Computed values

Experimentally, Cu3Au (Pm-3m) has a resistivity of 5.5 μΩ cm (equilibrium atomic order at 150 C; measurement temperature not clearly stated). When Cu₃Au (#194) is calculated with r2SCAN meta-GGA, the resistivity at 300 K is 3.7 μΩ cm.

We ran r2SCAN meta-GGA on In₄GaPd (#123) and found that its resistivity at 300 K is 10.9 μΩ cm.